First-principles data

AgCdAlTe3 (010) surface (space group Cm, monoclinic), slab thickness = 11.1 Å by HISS+SOC (remark: doubtful: it includes the strain energy of another functional's geometry) -> surface energy σ 0.27 J/m²
YPtPdIn (110) surface (space group F-43m, cubic), slab thickness = 11.8 Å by r2SCAN -> surface energy σ 1.08 J/m²
Ta5Pt (100) surface (space group C2/m, monoclinic), slab thickness = 19.3 Å by MACE-MPA-0 (machine-learned potential) -> surface energy σ 2.83 J/m²
Y2PdGe (001) surface (space group P21/m, monoclinic), slab thickness = 14.5 Å by HSE06 (remark: doubtful: it includes the strain energy of another functional's geometry) -> surface energy σ 1.30 J/m²